rhombohedral TiBaO$_{3}$ in R3m, (10-10)-plane biaxial strain: -0.8% by WC (remark: doubtful) -> hole mass (harmonic mean over directions) 1.157 m_e
InCdScO$_{4}$ in R3m by DFT (PBE) -> hole mass (harmonic mean over directions) 2.377 m_e
SnTiHf$_{2}$S$_{8}$ in Cm, (100)-plane biaxial strain: +3% by PBE+D3(BJ) (remark: doubtful: the gap is so narrow that the bands may be inverted) -> hole mass (harmonic mean over directions) 0.669 m_e
Li4AgF5 in C2/m, -1.5% biaxial strain in the (001) plane by DFT (PBEsol) (remark: doubtful) -> hole mass (harmonic mean over directions) 2.165 m_e
SnGeSiO$_{6}$ in P2 by DFT (PBEsol) (remark: doubtful) -> hole mass (harmonic mean over directions) 2.377 m_e
Ga2Al3Sb5 in Imm2 by DFT (r2SCAN) -> hole mass (harmonic mean over directions) 0.146 m_e
LiLu4ScS8 in F-43m, on the lattice of LiLu4AlS8 by DFT (PBEsol) -> hole mass (harmonic mean over directions) 0.638 m_e
HfCl$_{4}$ in P2/c, uniaxial strain ∥ [001]: -1% by GLLB-SC (remark: doubtful) -> hole mass (harmonic mean over directions) 1.754 m_e
TaAlBa$_{2}$O$_{6}$ in P4/mmm, shear strain of +5.4% between the [100] and [001] directions by TPSS (remark: doubtful) -> hole mass (harmonic mean over directions) 1.494 m_e
HgBeS$_{2}$ in R3m by revPBE+D3(BJ) -> hole mass (harmonic mean over directions) 0.375 m_e
HfMnO$_{2}$Br$_{2}$ in Pmm2, uniaxial strain ∥ [010]: +3.6% by rev-vdW-DF2 (remark: doubtful) -> hole mass (harmonic mean over directions) 1.887 m_e
B2NP in Cmm2 by r2SCAN+D3(BJ) -> hole mass (harmonic mean over directions) 0.499 m_e
InYN$_{2}$ in R-3m, fixed ScInN$_{2}$ cell by DFT (PBEsol) (remark: doubtful) -> hole mass (harmonic mean over directions) 0.399 m_e
MgTi2P2O10 in P21/c by DFT (PBE) -> hole mass (harmonic mean over directions) 2.760 m_e
CdSnO3 in C2/m, -3% biaxial strain in the (001) plane by DFT (r2SCAN) (remark: doubtful) -> hole mass (harmonic mean over directions) 4.508 m_e, energy relative to the unstrained cell 12.89 meV/atom
alpha-CsSO$_{2}$F, -3% (001) biaxial strain, out-of-plane dimension fixed by DFT (PBEsol) -> hole mass (harmonic mean over directions) 6.367 m_e, energy relative to the unstrained cell 4.382 meV/atom, mean in-plane stress, positive in tension -0.979 GPa